DFT results

Task: estimate the r2SCAN shifted to the HSE06 gap result for ZrIn2Na2S6 (space group C2/m).
Answer: refractive index at long wavelengths 2.45, electronic permittivity 6.01, refractive index at 589 nm 2.71, birefringence at long wavelengths 0.264, birefringence at 589 nm 0.452 and onset of direct absorption at 1 per μm 2.42 eV